First-principles data

orthorhombic SiS2 (010)/rhombohedral GeTe (11-20) interface by r2SCAN+rVV10 => work of separation (WoS) 0.185 J/m², shortest interatomic distance across the interface 3.55 Å, interfacial dipole -0.116 eV
R-3 YI3(0001) on P-3m1 CaMg2Bi2(0001) by r2SCAN+rVV10 => work of separation (WoS) 0.236 J/m², shortest interatomic distance across the interface 3.17 Å, interfacial dipole -0.144 eV
YAs contact to Ga2AsP (110) by DFT (r2SCAN) => interfacial energy σ 0.949 J/m²
tetragonal AlInP2 (100) [zincblende (110)]/cubic BeS (110) interface by r2SCAN+rVV10 with HSE06 band edges => valence-band offset (AlInP2 minus BeS) 1.66 eV, conduction-band offset (AlInP2 minus BeS) -0.231 eV
tetragonal Ta2Si (101)/orthorhombic FeSi2 (110) interface by r2SCAN+rVV10 => shortest interatomic distance across the interface 2.36 Å, interfacial dipole -0.680 eV
P63/mmc Ru(10-10) on I-42d ZnCN2(110), fit 2 by r2SCAN+rVV10 with HSE06 band edges (remark: this method failed a lab check: a barrier's change between two metals on one substrate) => n-type SBH 2.40 eV, p-type SBH 2.52 eV
cubic perovskite KTaO3 (110)/hexagonal Si3N4 (10-10) interface by r2SCAN+rVV10 with HSE06 band edges => valence-band offset (KTaO3 minus Si3N4) -1.82 eV, conduction-band offset (KTaO3 minus Si3N4) -4.18 eV
NiAgBi2 in P-3m1 by DFT (r2SCAN) => r2SCAN-calculated adhesion work of the interface with (0001) sapphire 0.44 J/m², interfacial energy with sapphire(0001) (r2SCAN) 2.08 J/m², wetting ratio Wa/Wc on α-Al₂O₃(0001) from the r2SCAN meta-GGA 0.35